Simulation summary

DD-PBE0 on HSE06 geometries predicts that Si-site Al complexed with Si-site Al (Al_{Si}–Al_{Si}) in 4H-SiC (4H polytype, charge -1, spin 1/2, on the hexagonal site of Si and the hexagonal site of Si, about Cs symmetry, nucleus: Si with 4 C at 1.83 to 1.90 Å, 1.83 Å from the atom with the most spin, mean of 2 alike) (remark: the isotropic part lacks core polarization) has a Si-29 contact hyperfine constant of 16.8 MHz and an anisotropic HF interaction constant b for ²⁹Si (defined by A∥ = a + 2b) of -0.11 MHz.
DD-r2SCAN gives Ga-site Os (Os_{Ga}) in cubic GaAs (net spin 0 μB at charge +1 and 1 μB at charge 0) (remark: such values missed their lab check) a PL band width W(0 K) for electron capture by the +1 state of 0.11 eV and a PL band width W(0 K) for hole capture by the 0 state of 0.11 eV.
HISS gives a vacant Si site near the boundary between Al2O3 and a Si(001) substrate (4.6 Å into the Si from interface 2, the lower (001) face of Si against Al2O3, at a site bonded to 4 Si) (remark: one site in one model; a nearby site is lower; a lower state of another sort isn't counted; not converged with the cell's size; the same calculation in HSE06 missed its lab check) an energy of the -1/-2 charge transition level above the valence-band maximum of silicon of 1.24 eV.
r²SCAN gives interstitial F at the Si-terminated NiSi2(111)/Si-terminated 3C-SiC(111) coincidence interface (most stable site, one solute atom per 1.13 nm², matched at 9:13 surface cells, rotated by 13.9°, SiC strained by 2.9% and 2.9%) (remark: an idealized interface, with no sites tried inside the SiC) a d_min(F-Si) at the F solute of 1.60 Å, a Bader charge of the F solute of -0.93 e and a Voronoi atomic volume of segregated F of 15.4 Å³.
GGA-PBEsol gives a single Ti adatom on bare α-Al2O3(0001) (remark: the same calculation in r2SCAN+rVV10 missed its lab check on barriers) an adatom migration barrier for hopping in the most favourable direction of 1.053 eV.
r2SCAN+rVV10 predicts that the reaction Ge-Se + H2O → Ge-OH + H-Se of one molecule with one Ge-Se bond in a-GeSe (at one 2.43 Å bond picked for a low transition state, with the attacked Ge bonded to 2 Se and 2 Ge, and the leaving Se to 2 Ge at an angle of 94° to the bond) (remark: a learned potential made the glass; the highest of 2 saddles) has a zero-point energy (ZPE) contribution to the transition state energy, referenced to the isolated molecule and the empty glass of -0.06 eV.
DD-r2SCAN predicts that a vacancy on the O sublattice (V_{O}) in wurtzite BeO (No. 186) (net spin 1 μB at charge -3 and 0 μB at charge -4, in a metastable form at charge -3) (remark: one charge is never the lowest (negative U); the same atoms are lower as another defect; an unsure charge correction; the carrier changes its orbital on the way; one vibration describes it poorly; such barriers missed their lab check, and real ones can be far lower) has a height of the crossing point above the initial-state minimum in the configuration coordinate diagram, electron capture at q = -3 of 0.02 eV and a Marcus barrier for conduction-band electron capture by the -3 charge state of 0.00 eV.
HSE06 predicts that interstitial H near the interface of monoclinic ZrO2(001) on amorphous SiO2 (6.8 Å into the amorphous SiO2 from interface 2, bonded to 1 O at charge +1, bonded to 1 Si at charge -1) (remark: one site in one model; a metastable level; its depth differs with its charge; this method missed its lab check; includes rebonding) has a mass-weighted displacement ΔQ between charge states +1 and 0 of 3.5 amu^½ Å.
optB86b-vdW on r2SCAN geometries predicts that N-site Ir (Ir_{N}) in cubic ZrN (No. 225) (rich limits set by the pure elements or spontaneous vacancies, ignoring other compounds) (remark: not checked against measurements) has a dissolution energy of Ir from bulk Ir (Zr-rich) of 2.88 eV and a dissolution energy of Ir from bulk Ir (N-rich) of 5.70 eV.
harmonic transition-state theory on RPBE//rev-vdW-DF2 gives the H-transfer step from adsorbed HCN to the Pt(111) surface, HCN* → CN* + H* a log10 k_f(200 °C) in s⁻¹ of 3.2, a log10 k_f(300 °C) in s⁻¹ of 5.0, a log10 k_f(400 °C) in s⁻¹ of 6.3, a log10 of the backward rate constant in site⁻¹ s⁻¹ at 300 °C and unit coverages of 5.4 and a log10 of the fraction of gas-phase collisions with the surface that lead to reaction at 300 °C of -7.8.
r²SCAN gives an O atom (bonded to 2 Ga and 1 Zn at 1.84 to 1.96 Å) in amorphous Ga-Zn-O with Ga:Zn = 1:1 (defect-free, quenched sample 6) (remark: such values missed their lab check; a learned potential made the glass) a ¹⁷O quadrupole coupling C_Q (eQV_zz/h) of 4.60 MHz and an electric-field-gradient (EFG) asymmetry η of 0.23.
r2SCAN + one-dimensional multiphonon theory with HSE06 coupling predicts that F on O's site in HfZrO4 (Pc) (on the O site with 1 Hf + 2 Zr neighbours at a mean 2.11 Å, net spin 1 μB at charge 0 and 0 μB at charge -1) (remark: one charge would lose its carrier to a band; the carrier changes its orbital on the way; from an extrapolated curve; such values missed their lab check badly, and real capture can be far faster) has an electron capture cross section by direct multiphonon emission at 300 K for the defect in charge state 0 of 6.6e-20 cm².
ωB97X-D3(BJ) predicts that the reactant complex of the gas-phase protolysis Rh(OH)Cl2 + H2O → Rh(OH)2Cl + HCl (singlet) has a Hirshfeld charge of the first reactant fragment of -0.18 e.
HSE06-D3//r2SCAN+rVV10 predicts that EtSH adsorbed on bare monoclinic ZrO2(001) (coverage 0.93 per nm², reacted: split into C2H5S (on Zr) and H (on O), 1 S-H bond opened) (remark: not checked against measurements; the surface is metastable, as it has a lower form; other products may be lower) has an adsorption energy of the reacted state relative to the gas-phase molecule (negative if exothermic) of -2.21 eV.
harmonic transition-state theory on r2SCAN+rVV10//rev-vdW-DF2 gives the CH3CH2OH* → CH3CHOH* + H* step on the (0001) facet of Ru precovered with 1.3 COD per nm² (1.59 nm² cell, cod: 1,5-cyclooctadiene) (remark: the same calculation in rev-vdW-DF2 missed its lab check on clean surfaces' barriers; any barrier to entering the layer is left out) a common logarithm of the reaction probability per surface collision from the gas phase at 300 °C, layer blocking not included of -2.9.
HSE06-D3(BJ)//r2SCAN+rVV10 predicts that the reaction O-H* + SiH3(NiPr2) → O-SiH3* + HNiPr2 (first ligand exchange) on hydroxylated β-Ga2O3(010), with 5.8 terminal OH and 5.8 bridging OH per nm² (1.37 nm² cell) (remark: not checked against measurements) has a ΔE_ads of the pre-reaction complex (negative when bound) of -0.81 eV and an E_rxn at the preferred site among those considered (non-interacting reactants to non-interacting products) of -0.81 eV.
TASK on r2SCAN+rVV10 geometries predicts that a shorted metal-ferroelectric-metal structure of Pca2_1 ZrO2(001) with W(110) as top and bottom electrodes (8 cation planes thick, bcc W strained to fit the film, abrupt single-domain model, polarization counted from cubic fluorite, with 1/2 O added and 1/2 H added for each outermost cation at its top interface) (remark: not checked against measurements; such voltages were far off in lab checks, mostly with the wrong sign) has a V_built-in (top-electrode minus bottom-electrode electron barrier, zero electric displacement) of -0.34 V.
LDA gives a bilayer of GaSe-type Ga2SSe (S-Ga-Ga-Se from the bottom) on H-MoTe2 sliding from AbA BaaB to AbA CbbC stacking (sites lettered from the bottom, anions in capitals, strained to a common lattice) (remark: not checked against measurements; the LDA lacks long-range dispersion) an interlayer binding energy (in AbA BaaB stacking) of 10.72 meV/Å².
harmonic transition-state theory on r2SCAN+rVV10//rev-vdW-DF2 predicts that the reaction Al(iPr-amd)(CH3)* → Al(CH3)* + iPr-amd* on Al-terminated Ni2Al3(10-11) (iPr-amd: N,N'-diisopropylacetamidinate) (remark: the same calculation in rev-vdW-DF2 missed its lab check on barriers; DFT didn't follow the whole path) has a log10 k_f(200 °C) in s⁻¹ of -2.8, a log10 k_f(300 °C) in s⁻¹ of 0.0, a log10 k_f(400 °C) in s⁻¹ of 1.9 and a log10 of the backward rate constant in site⁻¹ s⁻¹ at 300 °C and unit coverages of -2.8.
DLPNO-CCSD(T)/CBS//B3LYP-D4 plus ωB97M-V/SMD solvation with no outer waters and a literature proton hydration energy predicts that the aqueous equilibrium [Sc(HSO4)(H2O)6]²⁺ ⇌ [Sc(SO4)(H2O)5]⁺ + H2O + H⁺ (ligand, in any protonation state: sulfate) (remark: the same calculation in ωB97M-V/SMD missed its lab check; the method's mean absolute error on like measurements is 4.4 log units) has an ionisation constant pKa at 25 °C of -10.3.
r²SCAN gives trigonal La2O3 (No. 164) (A-type structure, in tension along [2-1-10], other stresses relaxed) (remark: on a k-mesh that may miss the band edges; past the first instability in r2SCAN) a calculated E_gap (tensile strain = 7.5%) of 4.02 eV, a calculated E_gap (tensile strain = 10%) of 3.93 eV, a calculated E_gap (tensile strain = 12.5%) of 3.85 eV, a calculated E_gap (tensile strain = 15%) of 3.79 eV, a calculated E_gap (tensile strain = 17.5%) of 3.73 eV and a calculated E_gap (tensile strain = 20%) of 3.68 eV.
r2SCAN+rVV10 predicts that a shorted thin-film capacitor of wurtzite-structured Al0.75Y0.25N(0001) with N-terminated HfN(111) as top and bottom electrodes (8 cation planes thick, ordered alloy with zigzag chains of the rarer cation, rock-salt HfN strained to fit the film, abrupt single-domain model, at the interface that the polarization points toward) (remark: not checked against measurements; an electrode reconstructed) has a d_int (last cation plane of the film to first plane of the electrode) of 2.01 Å, a corrugation of the electrode plane nearest the film of 0.21 Å, a QTAIM charge per unit area on the closer half of the electrode of -4.98 e/nm², an average net Bader charge of the outermost N in the film of -2.27 e and a furthest extent of the film's nitrogen beyond its last cation layer towards the electrode of -0.39 Å.
r²SCAN predicts that an O atom (bonded to 1 In and 3 Zn; 2.75 Å from the defect) at an O vacancy holding two H (charge +2; as one H on metal and a hydroxyl; the missing O was bonded to 3 In and 1 Zn; nearest metals Zn at 1.7 Å, In at 2.0 Å, In at 2.6 Å, In at 3.0 Å and In at 3.6 Å) in amorphous In-Zn oxide (In:Zn = 1:3) (remark: not checked against measurements; a learned potential made the glass; without the cell's charged background, about 0.2 eV higher per unit of positive charge; with the core hole its sign may differ) has an initial-state contribution to the O 1s binding energy shift from the average over O atoms in the defect-free film of -0.36 eV and an O 1s binding energy shift without final-state effects, relative to the same atom in the absence of the defect of -0.16 eV.
r2SCAN with half a core hole predicts that an O atom (neighbours Ga at 1.80 Å (which has 4 O), Ga at 1.82 Å (4 O), In at 2.20 Å (6 O); 2.54 Å from the defect) at an O vacancy (charge +2; the missing O was bonded to 1 In and 2 Ga; nearest metals Ga at 2.6 Å, In at 2.7 Å, In at 2.9 Å, Ga at 2.9 Å and Ga at 3.5 Å) in amorphous In-Ga oxide (In:Ga = 2:1) (remark: such values missed their lab check; a learned potential made the glass; includes a lasting rearrangement of the glass) has an O K-edge onset energy relative to that of the same atom in the defect-free cell of -0.53 eV and a change in oxygen K-edge X-ray absorption centroid energy from that of the same atom without the defect of 0.00 eV.
GGA-PBEsol gives polar o-Hf0.5Zr0.5O2 with 3.12% of the cations replaced by Zn and 1.56% of the O sites left vacant as compensation ((111) film at -2% biaxial strain, one quasi-random Zr16Hf15ZnO63 cell, uniform polarization reversal with the polar and spacer layers swapping roles) (remark: not checked against measurements) a switching barrier E_b of 44.7 meV per formula unit, an energy difference between the reversed and initial states at fixed dopant positions of 26.1 meV per formula unit and a P_s along c (ΔP/2) of 54.0 μC/cm2.
r²SCAN gives an O atom (bonded to 1 In and 2 Ga at 1.87 to 2.19 Å) in amorphous InGaZnO_x (In/Ga/Zn molar ratio 1/2/1) (defect-free, quenched sample 5) (remark: such values missed their lab check; a learned potential made the glass) a ¹⁷O quadrupole coupling C_Q (eQV_zz/h) of 5.72 MHz and an electric-field-gradient (EFG) asymmetry η of 0.46.
r2SCAN+rVV10 gives a single copper adatom supported on monolayer PtS2 in the 1T phase (remark: this method missed its lab check on barriers; may depend on the cell and k-mesh) an adatom migration barrier for hopping in the most favourable direction of 0.260 eV.
ωB97M-V/C-PCM//B3LYP-D4 predicts that Si–Si bond oxidation in Si(SiH3)(OH)2-SiH3 (Si cluster model) by aqueous HO2⁻ (2 further explicit waters, etchant at 1 mol/L, multistep oxidation) (remark: this method missed its lab check) has a Δ‡G at 25 °C (greatest increase from the reactants or any preceding local minimum) of 22.9 kJ mol⁻¹ and a per-bond log10 TST rate (rate in s⁻¹) for 1 M etchant at T = 25 °C of 8.8.
rev-vdW-DF2 gives the reaction SiHF* → SiH* + F* on Co/Si-terminated CoSi2(110) (remark: this method missed its lab check) a reaction barrier measured from the adsorbed reactant of 0.65 eV.
GGA-PBEsol gives the band of the O-H stretch of OH bonded to Zr (the 2nd highest in wavenumber of 3 such; one mode per cell) at the reacting site before the step Zr-O-H* + HfCl4 → Zr-O-HfCl3* + HCl (earlier: ZrCl4 binds at O-H and loses Cl as HCl, then H2O replaces the grafted group's Cl with OH, releasing HCl (three times)) on α-cristobalite SiO2(101) surface with 4.9 single silanol groups per nm² (1.6 nm² cell) (remark: not checked against measurements; rough, from few k-points) a per-cell infrared absorption intensity summed over x and y in the surface plane of 150 km/mol.
HSE06 ΔSCF on r2SCAN+rVV10 geometries gives a C atom (in C4H10AlO; bonded to H, O and 2 C) of the adsorbed product of the step O-H* + AlMe2(OiPr) → O-AlMe(OiPr)* + CH4 on hydroxylated monoclinic HfO2(-111), with 2.3 terminal OH, 2.3 bridging OH and 2.3 H2O per nm² (coverage 0.76 per nm²) (remark: not checked against measurements; the product may have lower forms) a C 1s XPS chemical shift vs. C bonded to H, O and 2 C in gaseous dimethylaluminium isopropoxide of -0.44 eV.
GGA-PBEsol gives the band of the Si-N stretch of NH bonded to Al and Si (mixed with the skeletal bend at Si bonded to three C and N; one mode per cell) at the reacting site after the step N-H* + SiMe3(NMe2) → N-SiMe3* + HNMe2 on AlN(10-10) fully covered with Al–NH2 and N–H groups (one adsorbate per top-layer Al or N) (0.9 nm² cell) (remark: not checked against measurements; the product may have lower forms; rough, from few k-points) a per-cell infrared absorption intensity summed over x and y in the surface plane of 5.9 km/mol.